formula  symmetry  system  method  μ(Ga) in the lowest-energy state [μB]  relaxation volume in the lowest-energy state [Å³]  shortest Ga–Hf interatomic distance in the most stable configuration [Å]
Hf (hafnium)  P63/mmc  Ga diffusion via vacancies, on the Hf sublattice, in a pair with one Hf vacancy  r²SCAN  0  -16.1  3.03